PBEsol gives a neutral N monovacancy (next to 5 Hf and 1 Zr) in Hf3ZrC2N2 (Pm) (32-atom cell, chemical potentials of the pure elements) a ΔEf of 3.51 eV.